Simulation summary

formula, symmetry, system, method, remark, result
CH3C(CH)(CH3)NH2(ads) → CH3C(C)(CH3)NH2(ads) + H(ads) on the Mo(110) surface, -, -, harmonic transition-state theory on RPBE//rev-vdW-DF2, -, "log₁₀ of the forward rate constant kf (s⁻¹) at 200 °C 9.8; log₁₀ of the forward rate constant kf (s⁻¹) at 300 °C 10.4; log₁₀ of the forward rate constant kf (s⁻¹) at 400 °C 10.9; log10(k_rev/s⁻¹) at 300 °C, per site at unit coverages 5.0"
an O vacancy near the interface of SiO2 on the polar faces of GaN, -, "3.0 Å into the amorphous SiO2 from interface 1, the Ga face, (0001), of GaN against SiO2, total charge 0, reaction: Si-Si + H2 → Si-H + H-Si", r2SCAN+rVV10, one path at one site in one model; may include a change elsewhere in the stack; not checked against measurements, "initial-state energy on the reaction path, measured from the bare neutral site and isolated H2 -0.06 eV; ETS − E(site⁰) − E(H2, gas) 2.46 eV; EFS − E(site⁰) − E(H2, gas) -0.14 eV"
densified amorphous SiO2, -, "one H2O molecule, at one cell's lowest site, centred 1.6 Å from the nearest atom of the undisturbed glass, closest contact H to O 1.64 Å, at rest", r2SCAN+rVV10, the glass is a bond-switching model, "highest harmonic eigenfrequency of the guest with the glass immobilised 3540 cm⁻¹; 2nd highest guest harmonic frequency in the frozen-host approximation 3160 cm⁻¹; 3rd highest harmonic frequency from the guest-only partial Hessian 1580 cm⁻¹; guest harm. vib. freq. (4th highest, glass fixed) 890 cm⁻¹; guest harm. vib. freq. (5th highest, glass fixed) 770 cm⁻¹; guest harm. vib. freq. (6th highest, glass fixed) 630 cm⁻¹"
CO overlayer on Ru(0001), -, slab cell with a surface area of 1.02 nm², rev-vdW-DF2, "a forced packing, past saturation", "work function Φ at 17.7 nm⁻² 7.14 eV; mean Bader partial charge summed over each adsorbate, at 17.7 adsorbates per square nanometer -0.21 e"
CH3N(CH3)CH2C(CH3)O adsorbed on Ni(111), -, -, detailed balance with unit sticking on optB88-vdW//rev-vdW-DF2, the same calculation in rev-vdW-DF2 missed its lab check on binding energies, log10(kd/s⁻¹) for desorption at 200 °C 2.9; log10(kd/s⁻¹) for desorption at 300 °C 5.9; log10(kd/s⁻¹) for desorption at 400 °C 7.9
gas-phase reaction WCl5 + SiH(NH2)3 → WHCl4 + SiCl(NH2)3, -, second reactant: a molecular model of a hydride on nitride; surface modeled: silicon nitride, ωB97X-D3(BJ), -, entropy change of the reaction at 298 K and 1 bar 20.3 J/(mol K); ΔZPVE from reactants to products 0.8 kJ/mol
TiCl2 adsorbed on the Si/Ti-terminated Ti5Si3(0001) surface, -, -, rev-vdW-DF2, "the program warned about an electronic state; some starts fell apart, so it may be short-lived", "shortest Ti_ads–Ti_surf distance 2.59 Å; d_min(Ti–Si), adsorbate Ti to surface Si 2.61 Å; d_min(Cl–Ti), adsorbate Cl to surface Ti 2.47 Å; longest Ti-Cl bond length in the adsorbate 2.42 Å"
"clean Si(001)-(2×1) with a single substitutional As in the top layer, at the nearest equivalent site not directly bonded to the reaction site", -, "reaction PH3(g) → PH2* + H* (dissociative adsorption) at the two atoms of one dimer (bare Si and bare Si), in-plane supercell area 2.36 nm²", r2SCAN+rVV10, the adsorbed state is at another site, "zero-point correction to Ea from the adsorbed state -0.09 eV; ΔE_ZPE of adsorption, prior to reaction 0.09 eV"
the reaction CCCCC* → CCCC* + C* on Rh(211), -, -, optB88-vdW//rev-vdW-DF2, not checked against measurements, reaction energy at infinite separation of the adsorbed species -0.82 eV
(11-21)[1-100] symmetric tilt grain boundary in AlB2-type TiB2, -, -, r2SCAN, not checked against measurements, separation energy per unit area with respect to the crystal's relaxed free surfaces 5.34 J/m2; bulk work of separation W_sep for the same planes as the GB 8.10 J/m2
gas-phase dissociative ionization e⁻ + GeMeI3 → GeI3 + CH3⁺ + 2 e⁻, -, -, ωB97M-V//ωB97X-D3(BJ), not checked against measurements, thermochemical reaction threshold ΔE(0 K) 12.72 eV
"InGaZnO4 (amorphous, quench rate = 270 K/ps)", -, "In atom (neighbours O at 2.09, 2.12, 2.20, 2.20, 2.27 and 2.29 Å; nearest metal Ga at 3.05 Å; 3.47 Å from the defect) at an O vacancy holding one H (charge 0; as H on metal; the missing O was bonded to 1 In, 1 Ga and 2 Zn; nearest metals Ga at 1.9 Å, Zn at 2.4 Å, Zn at 2.5 Å, In at 2.9 Å and Ga at 3.4 Å)", HSE06 on r2SCAN geometries, not checked against measurements; a learned potential made the glass; this method's Ga and In couplings were 30 to 70% too small in two measured radicals; the isotropic part lacks core polarization; this form is never the stable one in HSE06, ¹¹⁵In Fermi contact hyperfine coupling 77.6 MHz; principal value of A(¹¹⁵In) with the smallest magnitude 73.2 MHz; principal ¹¹⁵In hyperfine coupling constant of intermediate magnitude 73.4 MHz; principal value of A(¹¹⁵In) with the largest magnitude 86.3 MHz
gas-phase abstraction Mo(PhEt)2 + OH → Mo(cyclo[C(CHCH3)CHCHCHCHCH])(PhEt) + H2O, -, PhEt: ethylbenzene, PW6B95-D3(BJ)//ωB97X-D3(BJ), the same calculation in ωB97M-V missed its lab check on transition metals' reaction enthalpies, ΔH of reaction at 298 K -129.1 kJ/mol
"Ge(100)-(2×1), with one Br on each dimer atom", -, "etch step (*Ge)GeBr3 → *GeBr + GeBr2(g) (GeBr2 leaving; once the site has reacted with 2 Br2), 1.28 nm² cell", r2SCAN+rVV10, "includes the strain of a crowded layer; its k-points omit Γ, so the gap may be too wide; may include the relief of strain in an etched pit; other bonds change too", "highest occupied energy level of the slab relative to vacuum after the reaction step and removal of any gaseous product -6.08 eV; bottom of the slab's unoccupied states relative to vacuum at the end of the step, with any evolved gas removed -4.95 eV"
the reaction MoO(OH)* → MoO2* + H* on Si-terminated hexagonal MoSi2(10-11), -, -, optB88-vdW//rev-vdW-DF2, this method puts whole depositions too far uphill, reaction energy at infinite separation of the adsorbed species -0.44 eV
Ir(111) + 5.2 N/nm² (adsorbed on the bare surface), -, "reaction NH3(g) → N(surface) + 3/2 H2(g), 0.76 nm² slab cell", rev-vdW-DF2//r2SCAN+rVV10, r2SCAN+rVV10 missed its lab check, average reaction energy from zero to this coverage 0.73 eV
diamond cubic Si, Fd-3m, "carbon-fluorine pair (C_{i}–F_{i}), charge 0, spin 1/2, about Cs symmetry, nucleus: C with 3 Si at 1.79 to 1.87 Å, part of the defect and with the most spin", HSE06, sensitive to the k-mesh, smallest-magnitude principal value of the ¹³C hyperfine tensor 7.81 MHz; ¹³C hyperfine tensor eigenvalue with the second-largest absolute value 8.32 MHz; principal ¹³C hyperfine coupling constant of largest magnitude 162 MHz; core polarisation term of the ¹³C isotropic HFCC -60.4 MHz
"indium gallium oxide (amorphous, 3 In per 1 Ga)", -, "O atom (bonded to 2 In and 1 Ga; 2.70 Å from the defect) at an O vacancy (charge 0; the missing O was bonded to 2 In and 2 Ga; nearest metals Ga at 1.8 Å, In at 1.9 Å, Ga at 2.2 Å, In at 2.7 Å and Ga at 3.3 Å)", r2SCAN, not checked against measurements; a learned potential made the glass; it may ionize in a larger cell; with the core hole its sign may differ, "initial-state O 1s binding energy relative to the average for oxygen in the defect-free film -0.05 eV; O 1s BE shift (initial state only, same atom, defective minus pristine) 0.12 eV"
bilayer of H-MoSTe (S-Mo-Te from the bottom) on MoSe2 midway between AbA BcB and AbA CaC stacking, -, "stacking sequence read from the bottom up, capital letters denote anions, lattice-matched by strain", rev-vdW-DF2, not checked against measurements, electrostatic potential jump from the vacuum below to the vacuum above 1361.4 mV
CH2N adsorbed on Si-terminated ZrSi2(021) (axes c < a < b), -, -, rev-vdW-DF2, -, "net atoms-in-molecules (AIM) charge of the adsorbate -1.28 e; work-function difference between the surface with and without the adsorbate, one adsorbate per 0.92 nm² -0.39 eV; highest adsorbate normal-mode frequency (harmonic approximation) 3067 cm⁻¹"
an isolated pair of neutral Zr and Xe atoms, -, "lowest electronic state found, head-on collision, by centre-of-mass energy", scalar-relativistic PBE0, not checked against measurements, distance of closest approach r0 at E = 1000 eV 0.708 Å; distance of closest approach r0 at E = 3000 eV 0.504 Å
"indium zinc oxide (amorphous, 1 In per 1 Zn)", -, "In atom (bonded to 6 O at 2.06 to 2.23 Å), pristine, quenched model 1", r2SCAN, "such values missed their lab check, which had only other elements; a learned potential made the glass", ¹¹⁵In nuclear quadrupole coupling constant (C_Q) 149 MHz; asymmetry parameter η of the electric field gradient tensor 0.38
"aqueous cleavage of the Si-C bond of Si(OH)3-CH2OH (a cluster model of a low-k film, as made or after a plasma) by water", -, "microsolvated by 3 additional waters, in pure water, associative channel", LC-ωPBE-D3(BJ)/SMD//B3LYP-D4, this method missed its lab check; the change with temperature is unreliable, decadic logarithm of the Eyring–Polanyi rate per bond in s⁻¹ at 80 °C in neat water -15.6; decadic logarithm of the Eyring–Polanyi rate per bond in s⁻¹ at 160 °C in neat water -12.0
clean W(110), -, "reaction HfCp(NMe2)3 → Hf(C5H5)(NMe2)2* + NMe2* (HfCp(NMe2)3 = (cyclopentadienyl)tris(dimethylamido)hafnium), in-plane cell area 1.13 nm²", r2SCAN+rVV10, crowded by its periodic images, transition-state Bader charge of the reacting Hf atom 2.00 e; transition-state Bader charge of the reacting N atom -1.21 e